Task: estimate the r2SCAN+rVV10 on rescaled rev-vdW-DF2 geometries result for the δ-Ni2Si(100) slab in which one Ni atom 0.7 Å below the Ni-terminated surface is replaced by Sn (indexed with b < a < c, Sn off-site after relaxation) (remark: the same calculation in rev-vdW-DF2 missed its lab check on pure metals; reference state: a host atom moved far off its site).
Answer: segregation energy relative to the equivalent site 3.8 Å below the surface (negative if this site is favored) -2.65 eV

Task: estimate the PBEsol on r2SCAN geometries result for interstitial sodium at a coherent (111) twin boundary in carborundum [F-43m, No. 216] (rotation twin, q = +1) (remark: not checked against measurements).
Answer: minimum segregation energy over sites in the planar fault, for the side of the polar fault on which the defect has the lower energy, negative if bound to the fault -1.215 eV

Task: estimate the PBEsol on r2SCAN geometries result for interstitial hydrogen at a coherent (111) twin boundary in elemental rhodium [Fm-3m, No. 225] (remark: not checked against measurements).
Answer: ΔE_seg, most favourable site in the fault, negative values favouring segregation 0.016 eV

Task: estimate the r2SCAN (VASP) result for substitutional Bi solute on the Si site at a coherent (111) twin boundary in elemental silicon [Fd-3m, No. 227] (charge state 0, with its electron or hole retained, as under heavy doping) (remark: not checked against measurements).
Answer: ΔE_seg (site adjacent to the fault plane, nearest position, negative = segregation favored) -0.055 eV and E_seg at the most stable site near the fault, negative for binding -0.056 eV

Q: What does PBEsol on rescaled r2SCAN geometries (VASP) give for C_Ge at the (111) extrinsic stacking fault in germanium [Fd-3m, No. 227] (q = 0) (remark: not checked against measurements)?
A: The ΔE_seg (site adjacent to the fault plane, nearest position, negative = segregation favored) is -0.003 eV and the E_seg at the most stable site near the fault, negative for binding is -0.011 eV.

Q: What does PBEsol on r2SCAN geometries give for Cd substituting for Mo at the unstable stacking fault for 1/2[11-1] slip on (112) in molybdenum [Im-3m, No. 229] (remark: not checked against measurements)?
A: The ΔE_seg (site adjacent to the fault plane, nearest position, negative = segregation favored) is -0.794 eV.

Q: What does DFT-r2SCAN give for Al_Pt at the (111) intrinsic stacking fault in platinum [Fm-3m, No. 225] (remark: not checked against measurements)?
A: The ΔE_seg (site adjacent to the fault plane, nearest position, negative = segregation favored) is 0.023 eV and the E_seg at the most stable site near the fault, negative for binding is -0.034 eV.

Task: estimate the HSE06 on r2SCAN geometries result for Bi on N's site at the I2 stacking fault on (0001) in AlN [P63mc] (charge 0) (remark: not checked against measurements).
Answer: ΔE_seg (site adjacent to the fault plane, nearest position, negative = segregation favored) -0.452 eV

Task: estimate the RPBE on rescaled rev-vdW-DF2 geometries result for substitutional Ta on one Si site 1.5 Å below the Si-terminated IrSi(011) surface (indexed with b < a < c) (remark: the same calculation in rev-vdW-DF2 missed its lab check on pure metals; a whole plane shifted sideways, so it may depend on the slab's size; reference state: a whole plane shifted sideways, so it may depend on the slab's size).
Answer: segregation energy relative to the equivalent site 4.5 Å below the surface (negative if this site is favored) 0.09 eV

Q: What does PBEsol on r2SCAN geometries give for a vacancy on the N sublattice at the (10-10) inversion domain wall (IDB* model) in indium mononitride [P63mc, No. 186] (q = +1) (remark: not checked against measurements)?
A: The ΔE_seg (site adjacent to the fault plane, nearest position, negative = segregation favored) is -0.205 eV.

Task: estimate the PBEsol on r2SCAN geometries result for Be replacing Ga at the I2 fault, (0001) plane, in gallium mononitride [P63mc, No. 186] (q = -1) (remark: not checked against measurements).
Answer: dopant segregation energy at the site closest to the fault plane, taken from the side of the polar fault with the lower dopant energy, negative values meaning segregation is favored 0.089 eV and dopant segregation energy at the most favorable site near the fault, taken from the side of the polar fault with the lower dopant energy, negative values meaning segregation is favored 0.014 eV

Q: What does HSE06 on r2SCAN geometries give for copper interstitial at an intrinsic-type stacking fault with (111) fault plane in cadmium(II) telluride [F-43m, No. 216] (q = +1) (remark: not checked against measurements)?
A: The minimum segregation energy over sites in the planar fault, for the side of the polar fault on which the defect has the lower energy, negative if bound to the fault is -0.014 eV.